TiCoGe (P-62m), (0001) biaxial strain, ε∥ = +3.6%, ε⊥ = 0 by WC → spin polarisation near the Fermi level 14.48 %, largest spin moment on one atom 0.420 μB
TiCo2Pt (P4/mmm) by GGA-PBEsol (remark: doubtful: the run may have ended in a false, metastable or unconverged electronic or spin state) → spin polarisation near the Fermi level -38.23 %, largest spin moment on one atom 0.890 μB
LaEuPo2 (P4/mmm) by GGA-PBEsol → spin polarisation near the Fermi level 49.80 %, highest zone-centre vibration of the computed cell 132.4 cm⁻¹, largest spin moment on one atom 6.885 μB
CrCo2 (Immm) by GGA-PBEsol → spin polarisation near the Fermi level -20.52 %, shear modulus (Hill average) 143.8 GPa, Young's modulus (Hill average) 366.7 GPa, highest zone-centre vibration of the computed cell 269.8 cm⁻¹, largest spin moment on one atom 0.606 μB, Poisson's ratio (Hill average) 0.275
VF3 (Pm-3m) by rSCAN → spin polarisation near the Fermi level 100 %, largest spin moment on one atom 1.849 μB
Ni2Pd7 (Fmmm) by GGA-PBEsol → spin polarisation near the Fermi level -42.07 %, shear modulus (Hill average) 69.27 GPa, Young's modulus (Hill average) 186.7 GPa, highest zone-centre vibration of the computed cell 232.2 cm⁻¹, Poisson's ratio (Hill average) 0.348, longitudinal speed of sound in a polycrystal 5.066 km/s
VFeSb (P63/mmc) by HSE12 (remark: doubtful) → spin polarisation near the Fermi level -58.29 %, largest spin moment on one atom 3.276 μB
spinel Fe2PbO4 by r²SCAN (remark: not the ground state) → spin polarisation near the Fermi level -20.89 %, largest spin moment on one atom 4.048 μB
Mn2CoSn (F-43m), -2% biaxial strain in the (111) plane by AM05 (remark: doubtful: the run may have ended in a false, metastable or unconverged electronic or spin state) → spin polarisation near the Fermi level -57.86 %, largest spin moment on one atom 3.175 μB
NbRhSb (F-43m) by r²SCAN → spin polarisation near the Fermi level 58.96 %, largest spin moment on one atom 0.761 μB
MnNiCu (I4mm) by HSE06 → spin polarisation near the Fermi level -23.81 %, largest spin moment on one atom 4.162 μB
MoNi (P4/mmm), in the unit cell of MoIr by HSE06 → spin polarisation near the Fermi level 18.90 %, largest spin moment on one atom 0.844 μB
MnSb2 (I4/mcm) by HSE06 (remark: doubtful) → spin polarisation near the Fermi level 5.70 %
Heusler Co2FeSi, -3.6% [001] uniaxial strain by r²SCAN (remark: doubtful) → spin polarisation near the Fermi level 35.37 %
Rb2PdCuF6 (Fm-3m) by GGA-PBEsol → spin polarisation near the Fermi level 9.82 %, largest spin moment on one atom 0.576 μB
Hf2MnRu (Fm-3m), in the unit cell of Ta2MnRu by revTPSS (remark: doubtful) → spin polarisation near the Fermi level -28.04 %
W2Co3Cu (R-3m), on the lattice of Nb2Co3Cu by HSEsol → spin polarisation near the Fermi level -35.36 %, largest spin moment on one atom 2.217 μB
LaTi2GaC (P4/mmm) by r²SCAN → spin polarisation near the Fermi level 32.32 %, largest spin moment on one atom 0.568 μB
Sc2TiIn3 (P4/mmm) by r²SCAN → spin polarisation near the Fermi level 26.54 %
AuBe5-type ZrNi5 by HSE06 → spin polarisation near the Fermi level -12.58 %, largest spin moment on one atom 0.993 μB
CaCuF6 (R-3), -0.8% biaxial strain in the (0001) plane by HSE06 (remark: doubtful: the run may have ended in a false, metastable or unconverged electronic or spin state) → spin polarisation near the Fermi level 100 %, largest spin moment on one atom 0.866 μB
CuAg3Br4Cl4 (C2/m) by rVV10 → spin polarisation near the Fermi level 4.87 %, highest zone-centre vibration of the computed cell 275.2 cm⁻¹
ScCo4Au (F-43m) by r²SCAN → spin polarisation near the Fermi level -67.01 %, largest spin moment on one atom 1.855 μB
TiSTe (P-6m2), in the unit cell of MoSTe by rVV10 (remark: doubtful) → spin polarisation near the Fermi level 19.04 %, largest spin moment on one atom 0.161 μB